DFT (r2SCAN) predicts that BaNiTiSeS2 (Cmcm) has a bulk modulus K of 64 GPa.